First-principles data

We ran SCAN0 on Ag1 Al1 Ge1 S4 (space group I-4) (+1% uniaxial strain along [001]) and found that its theoretical band gap is 4.12 eV.

We ran SevenNet-0 (machine-learned potential) on Al2 Mg1 N1 (space group P63/mmc) (remark: doubtful: it relaxed to a cell whose proportions differ from the given one's by over 8%; without LO-TO splitting) and found that its highest zone-center phonon is 312 cm⁻¹.

When Co4Ga3Sn (space group P4/mmm) (+1.5% uniaxial strain along [100]) is calculated with MS2, the density of states within about 0.2 eV of the Fermi level is 0.549 states/eV per atom.

When MgHCl (space group P63/mmc) is calculated with r2SCAN, the volume is 19.6 Å³ per atom.

When Bi1 Ca2 O6 Sn1 (space group R3) is calculated with LDA (remark: doubtful: it includes the strain energy of another functional's geometry), the formation energy is -2.34 eV per atom.

We ran r²SCAN+D3(BJ) on C8H7PO2 (space group P21) and found that its electron effective mass is 4.60 electron masses.

We ran vdW-DF-C09 on Al1 Ni4 Si3 Y2 (space group P-4m2) (remark: doubtful: it includes the strain energy of another functional's geometry) and found that its formation energy is -0.86 eV per atom.

We ran HSE12 on ordered Ba0.5Ca0.5Mn4As2 (space group P2/m) and found that its magnetic moment is 2.43 μB per atom.

When Ca3 Ge1 O5 (space group P-43m) (-1% biaxial strain in the (001) plane) is calculated with HSE06, the electron effective mass is 0.42 electron masses.

When As6 Mo1 Ta1 W4 (space group P3m1) (+1.6% uniaxial strain along [0001]) is calculated with WC, the density of states within about 0.4 eV of the Fermi level is 1.019 states/eV per atom.

When O3 Pb1 Rh1 (space group P63/mmc) (on the lattice of BaRhO3) is calculated with TPSS, the theoretical band gap is 0.00 eV.

We ran r2SCAN on Mn5 Ta1 (space group P-62m) and found that its volume is 15.5 Å³ per atom.

We ran r2SCAN on Hg1 Mg4 Pb1 Se4 Te2 (space group Cm) (+3% biaxial strain in the (010) plane, other dimensions held) and found that its electron effective mass is 0.27 electron masses.

We ran HSE06 on Cu6 Ta1 Te8 V1 (space group P-4m2) (+3% biaxial strain in the (110) plane, other dimensions held) and found that its theoretical smallest direct gap is 1.669 eV, its hole mass (harmonic mean over directions) is 0.454 m_e, its energy relative to the unstrained cell is 7.935 meV/atom and its mean in-plane stress, positive in tension is 1.760 GPa.

When Au2 Cd1 Ga2 La1 (space group P-3m1) (+3% uniaxial strain along [0001]) is calculated with PBEsol, the volume is 20.8 Å³ per atom.

When Co4 Ni1 Pt3 (space group Pm) is calculated with MACE-MPA-0 (machine-learned potential) (remark: without LO-TO splitting), the highest zone-center phonon is 241 cm⁻¹.